Relaxed structures from a DFT study of interstitial H near the interface of SiO2 on GaN(1-100)

They can include metastable forms and reference structures, such as a clean host or a free molecule. Learned potentials proposed many of the starting structures, and made any amorphous part.

A periodic cell (Ga80H5N80O70Si35, charge -1), relaxed in HSE06:
270
Lattice="12.7344 0 0 0 10.3688 0 -0.7418 0.9081 25.2844" pbc="T T T"
N 10.875 4.684 0.436
Ga 1.413 2.705 0.64
Ga 10.901 2.708 0.623
N 4.562 4.815 0.643
N 7.699 4.591 0.719
N 1.378 4.695 0.693
Ga 10.926 7.918 0.691
Ga 7.721 8.007 0.707
Ga 1.355 8.099 0.67
N 10.83 9.87 0.695
N 4.574 10.007 0.711
Ga 4.58 2.86 0.828
Ga 4.507 8.047 0.774
N 1.368 9.941 0.896
N 7.686 9.976 0.912
Ga 7.724 2.674 0.965
Ga 12.479 5.387 1.493
Ga 2.915 0.243 1.631
Ga 12.514 0.205 1.563
N 12.509 2.174 1.578
Ga 9.325 5.348 1.562
Ga 2.943 5.453 1.598
N 9.316 7.295 1.648
N 12.511 7.319 1.629
Ga 9.332 0.195 1.748
N 2.98 2.205 1.683
Ga 6.149 5.419 1.657
N 2.92 7.379 1.682
N 6.131 7.364 1.68
Ga 6.091 0.239 1.793
N 9.397 2.141 1.757
N 6.107 2.179 1.848
Ga 12.507 2.796 3.417
N 2.957 4.781 3.449
N 9.332 4.76 3.439
N 12.491 4.758 3.38
Ga 12.511 7.997 3.44
Ga 2.951 2.821 3.494
Ga 9.361 2.808 3.541
N 6.139 4.786 3.502
Ga 2.93 8.022 3.489
Ga 6.132 7.984 3.518
Ga 9.333 7.955 3.481
N 2.983 9.97 3.518
N 12.467 9.952 3.475
Ga 6.136 2.833 3.614
N 6.123 9.935 3.587
N 9.325 9.912 3.554
Ga 1.342 5.412 4.343
Ga 1.347 0.214 4.36
Ga 7.737 0.211 4.447
Ga 10.929 0.209 4.425
N 1.348 2.179 4.389
N 10.948 2.169 4.433
Ga 4.528 5.426 4.402
Ga 7.75 5.409 4.396
Ga 10.934 5.402 4.358
N 10.933 7.348 4.415
N 1.346 7.363 4.423
N 4.526 7.368 4.437
N 7.737 7.353 4.432
Ga 4.525 0.232 4.458
N 4.528 2.19 4.47
N 7.759 2.173 4.466
Ga 1.352 2.816 6.215
Ga 10.93 2.818 6.247
N 1.353 4.776 6.207
N 7.747 4.774 6.246
N 10.923 4.774 6.222
Ga 1.36 8.006 6.248
Ga 10.938 7.995 6.245
N 1.359 9.96 6.231
Ga 4.539 2.829 6.276
Ga 7.752 2.819 6.28
N 4.547 4.784 6.252
Ga 4.532 8.005 6.266
Ga 7.739 7.998 6.261
N 10.922 9.948 6.27
N 4.54 9.956 6.29
N 7.737 9.951 6.284
Ga 2.938 5.42 7.142
N 2.939 2.183 7.159
N 6.148 2.186 7.18
N 9.341 2.183 7.199
N 12.51 2.179 7.169
Ga 6.15 5.417 7.157
Ga 9.342 5.41 7.161
Ga 12.508 5.414 7.152
N -0.211 7.367 7.216
N 2.94 7.373 7.214
N 6.133 7.367 7.182
N 9.345 7.362 7.172
Ga 2.937 10.595 7.163
Ga 6.135 10.597 7.17
Ga 9.338 10.594 7.172
Ga 12.518 10.59 7.162
Ga -0.232 2.826 8.985
Ga 2.949 2.827 8.972
Ga 6.154 2.832 8.999
Ga 9.332 2.826 9.029
N -0.23 4.784 9.005
N 2.944 4.786 8.984
N 6.16 4.786 9.006
N 9.342 4.776 9.012
Ga 6.131 8.007 9.011
Ga 9.357 8.007 8.994
N -0.215 9.956 9.005
N 2.947 9.961 9.004
N 6.135 9.957 9
N 9.336 9.963 9.01
Ga -0.191 8.007 9.059
Ga 2.945 8.016 9.06
N 1.36 2.171 9.873
N 4.554 2.179 9.879
Ga 1.361 5.446 9.914
Ga 4.546 5.432 9.882
Ga 7.758 5.399 9.943
N 7.752 7.351 9.874
Ga 1.369 10.573 9.94
Ga 4.539 10.586 9.914
Ga 7.724 10.617 9.886
Ga 10.935 10.6 9.913
N 7.729 2.205 9.966
N 10.924 2.193 9.952
Ga 10.92 5.405 9.956
N 4.538 7.383 9.992
N 10.942 7.36 9.962
N 1.39 7.392 10.091
Ga 1.369 2.866 11.645
Ga 4.544 2.84 11.673
N 1.355 4.829 11.729
N 4.553 4.798 11.69
Ga 7.765 8.03 11.653
N 10.94 9.949 11.734
N 4.524 9.953 11.739
N 7.712 9.974 11.687
Ga 7.706 2.829 11.821
Ga 10.933 2.843 11.783
N 7.78 4.771 11.812
N 10.898 4.792 11.816
Ga 4.568 8.018 11.85
Ga 10.95 8.001 11.779
N 1.377 9.927 11.769
Ga 1.402 8.007 12.016
N 2.942 2.221 12.529
N -0.171 2.143 12.622
N 9.331 2.142 12.65
N 6.244 7.328 12.619
Ga 9.318 10.577 12.598
N 6.083 2.135 12.735
Ga 2.977 5.407 12.665
Ga 6.138 5.371 12.659
N 9.314 7.419 12.658
Ga -0.211 10.541 12.696
Ga 6.125 10.54 12.672
Ga 2.952 10.608 12.724
Ga -0.221 5.365 12.756
Ga 9.336 5.438 12.822
N -0.249 7.32 12.918
N 3.099 7.366 13.114
H 9.361 2.411 13.632
Si 0.032 2.759 14.25
Si 2.887 2.855 14.168
O 2.878 4.439 14.164
O 5.978 4.401 14.189
O 6.091 9.531 14.195
O 9.158 9.77 14.196
H 2.878 10.275 14.208
Si 5.748 2.832 14.337
O -0.188 4.338 14.258
Si 6.37 7.962 14.26
Si 9.213 8.178 14.261
O -0.237 9.614 14.273
Si 12.144 8.077 14.521
O 9.46 5.058 14.608
O 1.5 2.295 14.788
O 4.265 2.347 14.827
Si 3.635 7.485 14.89
O 7.825 7.602 14.897
O 10.601 7.756 14.946
O 5.21 7.074 14.952
O 11.642 1.936 15.063
O 6.661 2.158 15.451
O 3.7 8.912 15.7
O 2.845 6.452 15.839
O 0.159 7.397 15.77
Si 9.355 4.731 16.177
O 7.896 4.147 16.512
Si 11.36 2.311 16.604
O 10.384 3.563 16.606
Si 7.26 2.72 16.837
O 8.234 1.503 17.175
O 0.026 2.723 17.273
O 9.595 5.887 17.279
Si 3.913 9.149 17.309
O 10.762 1.051 17.408
Si 0.107 7.583 17.391
Si 2.79 6.405 17.469
O 0.429 9.15 17.616
O 2.817 10.283 17.674
O 1.25 6.571 17.931
O 3.633 7.692 17.97
O 5.305 9.597 18.029
O 6.284 2.989 18.075
O 3.43 5.081 18.126
Si 9.362 1.108 18.218
O 11.49 7.283 18.194
Si 1.466 9.982 18.517
Si 10.12 6.557 18.648
Si 0.442 2.505 18.816
O 9.044 10.061 18.839
O 0.827 0.968 19.064
O 1.661 3.463 19.093
O 8.964 7.553 19.162
O 9.434 2.276 19.334
Si 3.111 4.038 19.334
O 4.161 2.828 19.413
Si 5.745 2.576 19.531
Si 5.655 9.855 19.622
O 1.875 9.023 19.72
O 6.061 1.033 19.816
O 11.969 2.943 19.771
Si 8.591 8.936 19.886
O 10.434 5.626 19.955
O 6.974 9.013 20.085
Si 10.61 2.416 20.444
O 4.343 9.587 20.545
O 6.411 3.418 20.745
O 3.111 4.733 20.776
Si 2.948 8.808 20.892
O 10.886 0.94 20.983
O 3.36 7.27 20.956
O 8.169 5.331 21.174
O 5.485 5.807 21.224
O 9.478 9.12 21.242
Si 9.771 5.1 21.35
O 10.113 3.523 21.497
Si 3.891 5.897 21.54
Si 6.698 4.783 21.56
O -0.603 9.064 21.81
Si 10.767 9.94 21.835
H 1.55 2.603 21.88
O 2.11 9.186 22.195
O 10.348 5.776 22.731
Si 0.639 9.425 22.853
O 0.437 11.028 23.04
O 3.493 5.755 23.108
Si 1.438 1.919 23.174
O 6.695 4.657 23.175
O 2.851 1.115 23.446
O 10.607 10.442 23.353
O 8.267 11.008 23.851
O 5.509 11.101 23.861
O 8.259 6.571 23.958
Si 9.864 6.455 24.137
O 5.621 6.783 24.142
O 0.544 8.551 24.191
Si 9.789 1.018 24.338
O 0.984 3.018 24.251
Si 6.891 5.824 24.274
Si 4.09 1.349 24.41
O 10.114 2.584 24.395
Si 4.03 6.583 24.381
O 10.406 7.918 24.398
O 3.467 8.058 24.506
H 7.031 8.704 24.479
Si 6.92 1.165 24.556
O 4.202 2.934 24.574
O 7.064 2.734 24.68
H 0.666 5.947 25.015

A periodic cell (Ga160H9N160O140Si70, charge +1), relaxed in HSE06:
539
Lattice="12.7344 10.3688 0 -12.7344 10.3688 0 -0.7418 0.9081 25.2844" pbc="T T T"
N -1.838 4.712 0.42
N -1.845 15.078 0.421
Ga -1.828 2.735 0.597
N 4.574 4.847 0.631
Ga 1.402 8.04 0.609
N -1.886 9.917 0.623
N -11.27 10.048 0.604
N 1.463 10.035 0.604
N 4.574 15.212 0.634
Ga 1.396 18.428 0.605
Ga 1.403 2.803 0.693
N -5.02 4.618 0.701
N 1.398 4.756 0.676
Ga -1.799 7.916 0.672
Ga -5.004 8.012 0.701
Ga 7.737 8.031 0.699
N 10.851 9.9 0.653
Ga -1.824 13.154 0.688
Ga 1.417 13.174 0.678
N -5.021 14.989 0.697
N 1.395 15.123 0.667
Ga -1.801 18.319 0.656
Ga -8.186 8.06 0.805
Ga 4.553 8.064 0.809
N -8.112 10.018 0.823
N 4.621 10.019 0.827
Ga -8.144 13.26 0.806
Ga 4.598 13.256 0.806
N -5.037 9.992 0.898
N 7.696 9.996 0.905
Ga -5.011 13.077 0.924
Ga 7.732 13.073 0.944
Ga -0.214 0.248 1.502
Ga -3.397 5.364 1.547
Ga -0.25 5.424 1.478
Ga -0.192 10.602 1.51
Ga -0.236 15.816 1.482
N -0.223 2.198 1.578
Ga 2.969 5.485 1.601
N -3.393 7.323 1.629
N -0.182 7.386 1.592
N -0.226 12.556 1.559
Ga -3.412 15.754 1.558
Ga 2.972 15.857 1.598
N -3.389 17.691 1.628
N -0.184 17.758 1.588
Ga -6.564 5.428 1.655
Ga 6.165 5.437 1.656
N -6.577 7.374 1.688
N 2.922 7.427 1.677
N 6.162 7.377 1.687
Ga -3.402 10.582 1.729
Ga 9.346 10.59 1.726
Ga -9.748 10.657 1.694
Ga 2.993 10.653 1.695
N -3.325 12.527 1.707
N 9.404 12.534 1.725
N -9.748 12.608 1.683
N 2.977 12.605 1.678
N 2.918 17.797 1.673
Ga -6.593 10.639 1.838
Ga 6.147 10.643 1.838
N -6.612 12.579 1.823
N 6.112 12.582 1.835
N -0.23 15.157 3.345
Ga -0.223 2.828 3.42
N -3.386 4.782 3.418
N -0.228 4.793 3.352
N 2.974 4.814 3.436
Ga -0.2 8.006 3.434
N -0.208 9.976 3.37
Ga -0.219 13.198 3.426
N -3.386 15.145 3.415
N 2.97 15.183 3.433
Ga -0.202 18.386 3.429
N -0.206 20.347 3.376
Ga -3.363 2.827 3.523
Ga 2.969 2.858 3.506
Ga -9.793 8.03 3.504
Ga -6.578 8 3.528
Ga -3.385 7.97 3.474
Ga 2.944 8.028 3.507
Ga 6.16 8.005 3.528
Ga 9.352 7.981 3.471
N -3.38 9.934 3.518
N 9.352 9.936 3.525
N -9.767 9.987 3.498
N 2.966 9.986 3.498
Ga -3.364 13.196 3.526
Ga 2.969 13.228 3.503
N -6.58 15.174 3.491
N 6.153 15.176 3.494
N -6.584 9.952 3.606
N 6.149 9.954 3.609
Ga -6.583 13.225 3.603
Ga 6.15 13.226 3.61
Ga 1.354 5.43 4.345
Ga -1.788 15.794 4.349
Ga 1.355 15.803 4.344
N -1.773 2.186 4.41
N 1.359 2.21 4.378
Ga -4.966 5.424 4.394
Ga -1.789 5.421 4.351
Ga 4.549 5.445 4.404
N -8.196 7.391 4.423
N -4.972 7.37 4.42
N -1.777 7.374 4.388
N 1.358 7.384 4.414
N 4.542 7.391 4.424
N 7.765 7.369 4.419
Ga -11.38 10.623 4.374
Ga -1.771 10.594 4.385
Ga 1.357 10.619 4.375
Ga 10.963 10.597 4.384
N -4.956 12.557 4.438
N -1.773 12.552 4.402
N 1.356 12.576 4.373
N 7.775 12.561 4.446
Ga -4.968 15.796 4.394
Ga 4.547 15.814 4.404
N -1.776 17.741 4.387
N 1.355 17.752 4.411
Ga -8.195 10.618 4.46
Ga -4.966 10.597 4.456
Ga 4.542 10.619 4.461
Ga 7.77 10.601 4.456
N -8.192 12.574 4.452
N 4.535 12.575 4.455
Ga -1.793 2.831 6.239
Ga 1.364 2.837 6.22
N -4.972 4.787 6.231
N -1.797 4.788 6.199
N 1.365 4.793 6.192
N 4.561 4.796 6.237
Ga -1.778 8.008 6.237
N -11.366 9.975 6.211
N -1.783 9.964 6.219
N 1.367 9.975 6.21
N 10.952 9.964 6.222
Ga -1.793 13.2 6.238
Ga 1.363 13.206 6.22
N -4.971 15.154 6.229
N -1.797 15.155 6.195
N 1.363 15.161 6.189
N 4.558 15.166 6.237
Ga -1.778 18.379 6.236
Ga -8.189 8.018 6.269
Ga -4.976 8.009 6.262
Ga 1.372 8.018 6.254
Ga 4.548 8.018 6.269
Ga 7.76 8.012 6.261
N -8.188 9.969 6.271
N -4.974 9.962 6.272
N 4.545 9.969 6.272
N 7.76 9.963 6.275
Ga -8.18 13.211 6.272
Ga -4.966 13.201 6.27
Ga 4.552 13.212 6.275
Ga 7.767 13.201 6.273
Ga 1.371 18.389 6.252
Ga -0.216 5.426 7.148
Ga 2.952 5.432 7.139
N -9.781 12.565 7.143
N 2.948 12.565 7.144
Ga -0.217 15.796 7.148
Ga 2.951 15.802 7.14
N -0.213 2.192 7.153
Ga -3.377 5.42 7.155
N -6.587 7.378 7.165
N -3.368 7.373 7.154
N -0.199 7.379 7.201
N 2.954 7.385 7.199
N 6.15 7.378 7.165
Ga -9.786 10.609 7.163
Ga -6.584 10.606 7.162
Ga -3.37 10.604 7.158
Ga -0.206 10.604 7.159
Ga 2.948 10.609 7.164
Ga 6.151 10.607 7.163
Ga 9.364 10.605 7.159
N -6.569 12.564 7.158
N -3.376 12.561 7.177
N -0.215 12.561 7.151
N 6.161 12.565 7.161
N 9.357 12.562 7.18
Ga -6.569 15.796 7.152
Ga -3.376 15.79 7.155
Ga 6.164 15.796 7.152
N -3.367 17.742 7.155
N -0.199 17.747 7.201
N 2.951 17.754 7.2
Ga -0.206 20.974 7.158
Ga -0.222 2.833 8.981
N -3.38 4.783 8.994
N -0.22 4.791 8.988
N 2.955 4.793 8.968
Ga -6.592 8.013 9.006
Ga -3.363 8.013 8.988
Ga 6.144 8.014 9.006
N -9.779 9.968 8.989
N -6.588 9.964 8.98
N -3.38 9.97 8.986
N -0.205 9.963 8.987
N 2.955 9.968 8.988
N 6.145 9.964 8.981
N 9.355 9.97 8.987
Ga -9.772 13.203 8.968
Ga -6.567 13.207 8.991
Ga -3.39 13.201 9.021
Ga -0.224 13.203 8.981
Ga 2.959 13.203 8.97
Ga 6.165 13.207 8.992
Ga 9.344 13.201 9.021
N -6.563 15.16 8.988
N -3.38 15.151 8.994
N -0.221 15.16 8.988
N 2.953 15.162 8.969
N 6.17 15.161 8.989
Ga -3.362 18.383 8.989
N -0.204 20.332 8.988
Ga -0.179 8.014 9.057
Ga 2.957 8.023 9.058
Ga -0.18 18.383 9.058
Ga 2.955 18.391 9.059
N -1.799 2.198 9.936
N 1.371 2.175 9.857
Ga -4.966 5.403 9.934
Ga -1.804 5.41 9.949
Ga 4.559 5.437 9.874
Ga 1.371 5.452 9.907
N -4.969 7.356 9.857
N -1.781 7.365 9.947
N 7.766 7.357 9.857
Ga -11.355 10.578 9.936
Ga -8.183 10.59 9.906
Ga -4.996 10.62 9.872
Ga -1.788 10.606 9.908
Ga 1.379 10.578 9.936
Ga 4.55 10.591 9.906
Ga 7.738 10.622 9.872
Ga 10.948 10.606 9.909
N 1.368 12.544 9.861
N -8.166 12.552 9.863
N -4.992 12.577 9.947
N -1.799 12.567 9.938
N 4.564 12.552 9.864
N 7.741 12.578 9.946
Ga -4.965 15.772 9.934
Ga 1.369 15.821 9.909
Ga 4.557 15.806 9.875
N -8.185 7.387 9.976
N 4.551 7.388 9.977
Ga -1.804 15.779 9.952
N -1.78 17.733 9.951
N 1.401 7.397 10.075
N 1.4 17.765 10.078
Ga 1.378 2.867 11.636
Ga -4.961 8.03 11.643
Ga 7.773 8.033 11.642
Ga 1.374 13.235 11.64
N 1.363 4.83 11.714
N 4.563 4.798 11.674
N -1.786 9.949 11.72
N -8.201 9.954 11.723
N -5.012 9.975 11.668
N 4.531 9.955 11.723
N 7.722 9.977 11.668
N 10.951 9.951 11.723
Ga -8.178 13.21 11.665
Ga 4.552 13.21 11.665
N 1.359 15.198 11.717
N 4.561 15.168 11.676
Ga -1.792 2.845 11.774
N -4.947 4.773 11.793
N -1.827 4.793 11.799
Ga -8.158 8.02 11.843
Ga -1.777 8.001 11.77
Ga 4.576 8.021 11.844
N -11.349 9.928 11.758
N 1.385 9.928 11.756
Ga -5.019 13.199 11.812
Ga -1.793 13.214 11.779
Ga 7.714 13.199 11.81
N -4.947 15.141 11.793
N -1.829 15.162 11.804
Ga -1.775 18.372 11.775
Ga 1.412 8.009 12.013
Ga 1.411 18.378 12.017
N -9.782 12.591 12.513
N 2.948 12.592 12.518
N -0.163 2.143 12.608
N -6.483 7.328 12.605
N 6.251 7.329 12.604
N -3.413 7.417 12.644
Ga -3.409 10.576 12.587
Ga 9.326 10.58 12.587
N -3.396 12.51 12.637
N -0.165 12.511 12.618
N 9.338 12.512 12.633
Ga -6.588 15.742 12.647
Ga 6.147 15.74 12.649
N -3.414 17.791 12.645
Ga -0.212 5.364 12.745
Ga 2.986 5.404 12.652
Ga -6.599 10.54 12.661
Ga -0.203 10.541 12.689
Ga 6.134 10.542 12.661
Ga -9.773 10.611 12.713
Ga 2.961 10.611 12.715
N -6.639 12.503 12.724
N 6.091 12.505 12.718
Ga 2.984 15.775 12.652
Ga -0.201 20.91 12.694
Ga -3.391 5.435 12.807
Ga -0.214 15.734 12.752
Ga -3.396 15.812 12.807
N -0.242 7.32 12.901
N -0.242 17.688 12.913
N 3.103 7.363 13.102
N 3.103 17.733 13.099
H -3.369 12.78 13.62
H 9.367 12.784 13.615
O 2.887 4.439 14.15
Si 0.04 2.758 14.237
O -0.182 4.337 14.245
Si -6.359 7.961 14.249
Si 6.373 7.963 14.249
Si -3.516 8.175 14.249
O -6.635 9.53 14.181
O 6.092 9.53 14.179
O -3.571 9.768 14.183
O 9.161 9.773 14.182
H -9.847 10.276 14.195
H 2.883 10.274 14.197
Si 0.041 13.126 14.248
Si -9.839 13.223 14.155
Si 2.895 13.227 14.16
O -6.749 14.77 14.172
O 2.883 14.811 14.151
O 5.991 14.768 14.176
Si -3.519 18.55 14.25
O -0.231 9.61 14.261
Si -6.979 13.202 14.328
Si 5.758 13.2 14.325
O -0.193 14.704 14.251
O -0.224 19.977 14.267
Si -0.586 8.073 14.505
Si -0.588 18.443 14.52
O -3.273 5.027 14.584
O -3.3 15.436 14.593
O 1.509 2.293 14.772
O -8.462 12.712 14.811
O 1.51 12.669 14.786
O 4.273 12.718 14.813
O -7.522 7.074 14.937
O 5.213 7.072 14.937
Si 3.638 7.474 14.882
O -4.903 7.597 14.883
O 7.828 7.604 14.885
O -2.128 7.749 14.93
Si 3.637 17.847 14.878
O -2.134 18.125 14.936
O -1.083 1.929 15.047
O -1.071 12.298 15.075
O 6.667 12.515 15.435
O -6.074 12.54 15.458
O 0.165 7.385 15.748
O -9.044 8.911 15.675
O 3.694 8.906 15.682
O 2.856 6.442 15.842
O 2.851 16.817 15.836
O 0.146 17.755 15.776
Si -3.373 4.707 16.154
Si -3.411 15.107 16.158
O 7.908 14.49 16.508
O -4.879 14.559 16.517
Si -1.361 2.3 16.59
O -2.34 3.549 16.599
Si -1.393 12.696 16.599
O -2.41 13.91 16.568
Si -5.502 13.127 16.843
Si 7.27 13.062 16.823
O 8.239 11.835 17.147
O -3.128 5.876 17.24
O -4.518 11.926 17.212
O 0.045 2.712 17.254
Si -8.847 9.16 17.28
Si 3.903 9.156 17.285
O -0.024 13.165 17.3
O -3.131 16.243 17.275
Si 0.1 7.586 17.364
O -1.982 11.442 17.426
O 10.778 11.411 17.401
Si 0.094 17.94 17.396
Si 2.783 6.411 17.471
Si 2.793 16.781 17.465
O 0.412 9.158 17.576
O -9.961 10.28 17.638
O 2.805 10.293 17.645
O 0.374 19.517 17.617
O 1.242 6.585 17.925
O 1.255 16.947 17.931
O -9.103 7.706 17.958
O 3.624 7.705 17.965
O -7.464 9.634 18.002
O 5.29 9.619 18.006
O 6.302 13.326 18.07
O -6.478 13.389 18.087
O 3.433 15.467 18.145
O 3.406 5.091 18.158
O -1.255 7.298 18.171
Si 9.365 11.429 18.186
Si -3.384 11.507 18.227
O -1.235 17.605 18.233
Si -11.304 9.985 18.491
Si 1.447 9.994 18.47
Si -2.623 6.56 18.602
Si -2.61 16.88 18.654
Si 0.425 2.506 18.806
O 9.065 9.986 18.768
O -3.714 10.091 18.844
Si 0.44 12.892 18.817
O 0.799 11.344 19.023
O 1.619 3.482 19.144
O -3.801 7.555 19.079
O -11.918 11.34 19.07
O 1.672 13.825 19.104
O -3.765 17.853 19.215
Si 3.084 4.031 19.347
O 9.396 12.566 19.339
Si 3.119 14.412 19.34
O -3.281 12.659 19.373
O -8.618 13.171 19.396
O 4.175 13.208 19.416
Si -7.032 12.942 19.524
Si 5.756 12.939 19.528
Si -7.111 9.864 19.592
Si 5.642 9.854 19.596
O -0.811 2.942 19.726
O 1.845 9.041 19.688
O 1.848 19.382 19.687
Si -4.188 8.917 19.82
Si 8.573 8.906 19.844
O -6.691 11.405 19.816
O 6.048 11.394 19.839
O -0.73 13.311 19.842
O -2.314 5.652 19.931
O -5.797 9.001 20.042
O 6.959 8.995 20.035
O -2.308 15.897 19.952
Si -2.15 2.402 20.42
O -8.418 9.593 20.528
O 4.331 9.566 20.525
Si -2.091 12.75 20.458
O 6.421 13.793 20.741
O 3.137 4.691 20.811
Si -9.809 8.802 20.847
Si 2.931 8.793 20.833
O -6.393 13.782 20.765
O 3.104 15.085 20.799
O 3.315 7.248 20.91
O 3.337 17.636 20.945
O -1.826 11.259 20.971
O 10.911 11.312 20.993
O -4.573 5.363 21.157
O 5.486 5.838 21.235
O -3.293 9.065 21.188
O 9.427 9.137 21.218
O -4.565 15.617 21.191
O 5.474 16.182 21.227
Si -2.974 5.108 21.314
Si -2.968 15.418 21.35
O -2.653 3.526 21.457
Si 3.882 5.904 21.526
Si 6.698 15.165 21.541
Si 3.88 16.269 21.532
O -2.591 13.82 21.602
Si -6.07 15.144 21.561
O -0.644 8.964 21.765
Si -1.998 9.859 21.755
O -0.675 19.373 21.786
Si -2.015 20.304 21.805
O -10.669 9.182 22.151
O 2.083 9.165 22.151
O -2.392 5.778 22.709
O -2.392 16.085 22.745
Si 0.605 9.284 22.791
Si 0.586 19.677 22.794
O 3.489 5.811 23.106
O -12.42 10.891 23.126
O 0.307 10.866 23.123
O 3.487 16.163 23.112
O -6.058 15.053 23.187
O 6.715 15.058 23.166
O -2.202 10.37 23.277
O 10.524 10.422 23.327
H -2.577 13.344 23.367
O -4.538 11.011 23.8
O 8.211 11.058 23.834
O -10.105 11.297 23.85
O -7.303 11.097 23.888
O 5.424 11.084 23.894
O 2.62 11.282 23.853
O -4.467 16.972 23.936
O -4.463 6.62 23.961
Si -2.858 6.47 24.106
O -7.103 6.822 24.136
O 5.627 6.841 24.139
Si -2.867 16.841 24.115
O 0.559 8.432 24.156
O 0.553 18.814 24.155
Si -5.832 5.86 24.253
Si -3.015 11.266 24.27
Si 9.744 11.413 24.293
Si -11.641 11.677 24.267
Si 1.087 11.657 24.265
O -2.623 12.923 24.259
Si -5.846 16.241 24.256
O -2.643 2.605 24.371
O 0.787 2.869 24.373
Si 4.035 6.635 24.37
O -2.298 7.931 24.38
O 0.725 13.211 24.363
Si 4.041 16.993 24.369
O -2.295 18.288 24.382
O -9.253 8.102 24.524
O 3.472 8.11 24.529
H -5.697 8.743 24.469
H 7.054 8.735 24.471
Si -5.876 11.538 24.547
Si 6.858 11.55 24.547
Si -8.703 11.688 24.507
Si 4.028 11.682 24.505
O 4.064 13.274 24.548
O -5.672 13.103 24.649
O -8.616 13.278 24.555
O 6.94 13.121 24.666
H 0.687 5.997 24.995
H 0.687 16.377 24.991
